DFT results

Al3Pt2Si (space group Pn-3m, cubic) / r2SCAN+rVV10 / lowest plasma energy Ep over electric-field directions: 6.24 eV / solar absorption efficiency of a flat surface: 26 % / average C_abs/V of a small sphere in water (λ = 400–700 nm): 35.6 μm² per μm³
BaCaPd (space group I4mm), wavelength: 532, thickness: 10 / DFT-PBEsol / lowest plasma energy Ep over electric-field directions: 1.34 eV / reflectivity at 532 nm: 51 % / plasmonic figure of merit −ε′/ε″ at 532 nm: 0.57 / L* value: 78 / color coordinate a*: 4 / b* color value (+ yellow, − blue): 10
Ba2As (space group R-3m) / r2SCAN+rVV10 / lowest plasma energy Ep over electric-field directions: 0.95 eV / solar absorption efficiency of a flat surface: 74 % / plasmonic figure of merit −ε′/ε″ at 1550 nm: 0.00 / reflectivity at 1550 nm: 25 % / ΔR between polarizations at 1550 nm: 2 points
CoMg2BaH8 (space group Pmmm, orthorhombic), wavelength: 633, thickness: 10 / DFT (r2SCAN) / lowest plasma energy Ep over electric-field directions: 3.18 eV / width of the transparency window above the lowest plasmon: 2.85 eV / reflectivity at 633 nm: 10 % / plasmonic figure of merit −ε′/ε″ at 633 nm: 0.00 / L* value: 30 / color coordinate a*: 7
4Hb-TaSe2, wavelength: 633, thickness: 200 / DFT (r2SCAN) / lowest plasma energy Ep over electric-field directions: 1.00 eV / reflectivity at 633 nm: 25 % / plasmonic figure of merit −ε′/ε″ at 633 nm: 0.00 / L* value: 56 / color coordinate a*: 5 / b* color value (+ yellow, − blue): -5
NbSeS (space group Cm, monoclinic), wavelength: 550, thickness: 200 / DFT (r2SCAN) / lowest plasma energy Ep over electric-field directions: 0.64 eV / second-highest principal plasma energy divided by the highest: 0.52 / reflectivity at 550 nm: 42 % / plasmonic figure of merit −ε′/ε″ at 550 nm: 0.04 / L* value: 70 / color coordinate a*: 0.00
Pt3SrB2 (space group P6/mmm, hexagonal) / DFT (r2SCAN) / lowest plasma energy Ep over electric-field directions: 3.49 eV / solar absorption efficiency of a flat surface: 39 % / plasmonic figure of merit −ε′/ε″ at 532 nm: 0.37 / reflectivity at 532 nm: 58 % / visible light transmittance of a film 10 nm thick: 32 % / ΔR between polarizations at 532 nm: 35 points
half-Heusler MgPtSb (space group F-43m) / DFT (r2SCAN) / lowest plasma energy Ep over electric-field directions: 6.26 eV / solar absorption efficiency of a flat surface: 40 % / plasmonic figure of merit −ε′/ε″ at 633 nm: 1.02 / reflectivity at 633 nm: 54 % / visible light transmittance of a film 10 nm thick: 73 % / ΔR between polarizations at 633 nm: 0 points
RhLi4H4 (space group I4/m, tetragonal) / r2SCAN+rVV10 / lowest plasma energy Ep over electric-field directions: 3.51 eV / solar absorption efficiency of a flat surface: 50 % / plasmonic figure of merit −ε′/ε″ at 633 nm: 0.68 / reflectivity at 633 nm: 27 % / visible light transmittance of a film 10 nm thick: 91 % / ΔR between polarizations at 633 nm: 77 points
Cu2CaNaSb4 (space group P4mm, tetragonal), wavelength: 633, thickness: 10 / DFT-PBEsol / lowest plasma energy Ep over electric-field directions: 2.94 eV / second-highest principal plasma energy divided by the highest: 1 / width of the transparency window above the lowest plasmon: 0.00 eV / reflectivity at 633 nm: 69 % / plasmonic figure of merit −ε′/ε″ at 633 nm: 1.32 / L* value: 81
HgTh3C (space group Pm-3m, cubic), wavelength: 450, thickness: 10 / DFT-PBEsol / lowest plasma energy Ep over electric-field directions: 4.74 eV / reflectivity at 450 nm: 64 % / plasmonic figure of merit −ε′/ε″ at 450 nm: 0.79 / L* value: 85 / color coordinate a*: -1 / b* color value (+ yellow, − blue): 2
Nb5B8Cl2 (space group Immm, orthorhombic), wavelength: 633, thickness: 10 / r2SCAN+rVV10 / lowest plasma energy Ep over electric-field directions: 0.46 eV / reflectivity at 633 nm: 56 % / plasmonic figure of merit −ε′/ε″ at 633 nm: 0.29 / L* value: 76 / color coordinate a*: 2 / b* color value (+ yellow, − blue): 10